Simulation summary

hybrid DFT (HSE06) predicts that Y_Zr in monoclinic ZrO2 (net spin 2 μB at charge +1 and 1 μB at charge 0, in a metastable form at charge +1) (remark: the same atoms are lower as another defect; the host itself traps this carrier about as well) has a (+1/0) CTL above the VBM of 0.27 eV and a (+1/0) CTL below the CBM of 5.02 eV.
ωB97X-D3(BJ) predicts that the transition state of the gas-phase protolysis WClF5 + HCl → WCl2F4 + HF (singlet path) has an incipient H–F bond distance of 1.23 Å and a Mayer bond order of the incipient H···F bond of 0.34.
harmonic transition-state theory on optB88-vdW//rev-vdW-DF2 gives SiHCl3(a) → SiCl3(a) + H(a) on Si-terminated t-WSi2(112) predosed to a coverage of 14.5 F atoms/nm² (1.24 nm² cell) (remark: the same calculation in rev-vdW-DF2 missed its lab check on clean surfaces' barriers; the layer has a lower arrangement that the search missed; the surface itself rearranges; counts from the reactant's rearranged layer; may include a further rebuilding of the surface; the barrier may be too low, as DFT didn't follow the whole path; may be too fast, as any rise to the separated fragments isn't counted) a log10(reaction probability per collision from the gas) at 300 °C, site blocking by the layer ignored of -13.6.
r2SCAN ΔSCF on HSE06 geometries predicts that a Ga atom (bonded to 2 O at 1.90 to 2.04 Å and 2 N at 1.92 to 1.93 Å; bonded to the added O; 0.8 Å into the GaN from the interface at the Ga face (0001) of GaN) at an N vacancy with added O (charge +1; 1.5 Å into the GaN from the interface at the Ga face (0001) of GaN) in a stack of GaN(0001)–Al2O3 interface structure (remark: atoms' shifts narrowly missed their lab check; one small model of the interface; the glass has partly ordered) has a ΔBE (Ga 2p, same atom, with defect minus without) of 0.89 eV.
r2SCAN with HSE06 band edges gives Ag_Hf in tetragonal HfO2 (remark: such peaks were too low in GaN) an emission maximum assuming radiative electron capture by a center of charge -2 of 2.62 eV.
binary-encounter-Bethe (BEB) theory on G0W0 levels//ωB97X-D3(BJ) gives gaseous Cr(CO)4(NH3) (name: amminetetracarbonylchromium) (remark: not checked against measurements) a k_ion (Maxwellian electrons, kBT = 2 eV) of 1.1e-15 m³/s, a k_ion (Maxwellian electrons, kBT = 3 eV) of 5.5e-15 m³/s, a k_ion (Maxwellian electrons, kBT = 5 eV) of 2.8e-14 m³/s and a k_ion (Maxwellian electrons, kBT = 10 eV) of 1.3e-13 m³/s.
a mean-field microkinetic model on rev-vdW-DF2 (worse than guessing on published processes) gives three-step thermal ALD of Mo on the Mo(111) surface with sequential Mo(C6H6)2, O3 and H2 exposures (doses: 10 Pa for 2 s then 100 Pa for 10 s then 100 Pa for 10 s, with 5 s purges) (remark: this model missed its lab check; the model has no sink for the precursor's carbon, so any that stays limits growth; saturation is unsure, as dense layers rebuild the surface; by-products leave only because the model's crowding weakens their binding; self-limited growth) a net Mo GPC at 300 °C of 1.6 atoms/nm² and a net Mo GPC at 400 °C of 1.1 atoms/nm².
HSE06 on r2SCAN geometries gives an O atom (bonded to 1 In, 1 Ga and 1 Zn at 1.84 to 2.07 Å) in In-Ga-Zn oxide (amorphous, 2:3:1 metal atomic ratio) (defect-free, quenched sample 7) (remark: such values missed their lab check; a learned potential made the glass) a ¹⁷O quadrupole coupling C_Q (eQV_zz/h) of 5.67 MHz.